Computed values

a single Mo adatom on Si(100)-(2×1), with one F on each dimer atom, including any reaction with the surface / DFT-PBEsol (remark: the same calculation in r2SCAN+rVV10 missed its lab check; an atom lies within the surface; it reacts with the surface, and a lower structure may well be missing) / −E_ads, relative to the free atom (positive for stable adsorption): 4.39 eV